DFT results

| Compound | Space group | Case | Method | Result |
|---|---|---|---|---|
| CuAl₀.₇₅Fe₀.₂₅S₂ | I4̄2d | randomly substituted solid solution | DFT (r2SCAN) | mean nearest-neighbor Al–S bond distance 2.26 Å; mean nearest-neighbor Fe–S bond distance 2.28 Å |
| Zn₀.₇₅Ni₀.₂₅Cr₂O₄ | Fd3̄m | randomly substituted solid solution | r2SCAN+U | mean nearest-neighbor Zn–O bond distance 1.96 Å; mean nearest-neighbor Ni–O bond distance 1.97 Å |
| CaAl₀.₄Ga₃.₆O₇ | C2/c | randomly substituted solid solution | DFT (r2SCAN) | mean nearest-neighbor Al–O bond distance 1.77 Å; mean nearest-neighbor Ga–O bond distance 1.84 Å |
| V₀.₂₅Rh₀.₇₅O₂ | Pmma | randomly substituted solid solution | r2SCAN+U | mean nearest-neighbor V–O bond distance 1.91 Å; mean nearest-neighbor Rh–O bond distance 1.97 Å |